First-principles data

| formula | system | functional | remark | result |
|---|---|---|---|---|
| gaseous InCp | name: (cyclopentadienyl)indium | PBE0-D3(BJ)//ωB97X-D3(BJ) | not checked against measurements | vertical ionization energy 8.41 eV; adiabatic ionization energy 7.74 eV |
| gaseous CrO2F2 | name: difluorodioxochromium | B2GP-PLYP-D3(BJ)//ωB97X-D3(BJ) | not checked against measurements; the double hybrid and the other functionals disagree | vertical ionization energy 14.86 eV; adiabatic ionization energy 14.87 eV; vertical electron affinity 1.57 eV |
| gaseous GaMe(AsH3) | name: (arsine)(methyl)gallium | PBE0-D3(BJ)//ωB97X-D3(BJ) | not checked against measurements | vertical ionization energy 7.33 eV; adiabatic ionization energy 6.90 eV |
| gaseous GeEt3 | name: triethylgermanium | r2SCAN-D4//ωB97X-D3(BJ) | not checked against measurements | vertical ionization energy 7.04 eV; adiabatic ionization energy 6.12 eV; vertical electron affinity 0.51 eV; adiabatic electron affinity 1.23 eV; anion vertical detachment energy 1.70 eV |